formula; case; method; remark; anisotropic component (A∥ − A_iso)/2 of the ⁹¹Zr hyperfine tensor [MHz]
m-zirconia; F_i–H_i complex, charge +1, spin 1/2, about C1 symmetry, nucleus: Zr with 7 O at 2.06 to 2.33 Å and 1 F at 2.25 Å, 2.23 Å from the atom with the most spin; PBEsol on HSE06 geometries; the isotropic part lacks core polarization; -1.26